| Formula | Space group | System | Functional | Result | experiment |
|---|---|---|---|---|---|
| Pd4Cu5Au11 | C2/m | (001) surface, slab: large | RPBE | hydrogen adsorption energy calculated with the RPBE functional 0.22 eV; oxygen adsorption energy calculated with the RPBE functional 2.14 eV; ΔE_H* − ΔE_O* (RPBE) -1.93 eV | - |
| Ta2Ag2Al2C | R-3m, #166 | - | r²SCAN | magnetic moment per atom 0.00 μ_B/atom | - |
| Ca16Sn15WO48 | R3 | - | B3LYP | atomic volume 13.7 A^3/atom | - |
| Ba2MoO5 | Pnma | - | r²SCAN | ρ 6.12 g/cm^3; signed distance to the hull of all other phases (positive above) -31 meV/atom; cohesion energy 5.81 eV atom⁻¹ | - |
| Cu(BF4)F2 | P2_1/c, #14 | - | r²SCAN+rVV10 | G-modulus 23 GPa; Young's modulus E 55 GPa | - |
| AuScS2 | R-3m, #166 | - | r²SCAN+rVV10 | bulk modulus 73 GPa | - |
| Y3Ir4Pb2 | I4/mmm, #139 | - | r²SCAN | magnetic moment per atom 0.00 μ_B/atom | - |
| Ca2HfTiO6 | P2_1/c, #14 | - | r²SCAN+U | enthalpy of formation -3.58 eV atom⁻¹ | - |
| Li3Cd28VSe32 | R3, #146 | Ag_i defect | r²SCAN+rVV10 | binding energy for single-Ag insertion 0.02 eV; ΔV_rel(Ag_i) 5.6 Å^3; net cell magnetic moment change ΔM for one added Ag atom 1 Bohr magnetons | - |
| Tl2CoTeO7 | Imma, #74 | - | r²SCAN+U | magnetic moment per atom 0.00 μ_B/atom | - |
| ZnBeS2 | I-42d, #122 | P_S defect | the study of a defect in HSE06 (with r²SCAN's lattice and size correction) | donor ionisation energy E_C − E_D calculated with HSE06 3.25 eV; E_A − E_VBM of the defect (HSE06) 1.19 eV; deepest defect level from the nearest band edge (HSE06) 1.19 eV | - |
| B-type Sm2O3 | - | U: 5, valence: 3 | r²SCAN+U, with Sm³⁺ and U = 5 eV | r2SCAN+U band gap including 4f electrons 3.10 eV | - |
| Cu4SnSiTe6 | P1, #1 | - | the study of doping limits (r²SCAN+rVV10, against HSE06's band edges) | p-type doping limit relative to the valence band maximum -0.62 eV; n-type Fermi-level limit below E_C 0.18 eV | - |
| Ag2S | P43212 | - | r²SCAN | enthalpy of formation -0.10 eV atom⁻¹ | Ag2S (acanthite, P21/c): formation enthalpy = -32.6 kJ/mol (298.15 K) |
| AgNi2SbTe2 | P63/mmc | - | r²SCAN | atomic volume 20.3 A^3/atom | - |
| MgTi4C2N3 | R-3m | - | r²SCAN | enthalpy of formation -1.39 eV atom⁻¹ | - |